Calculated properties

r²SCAN gives CaNi2AsN (Cmcm) a ΔH$_{f}$ of -0.59 eV atom⁻¹.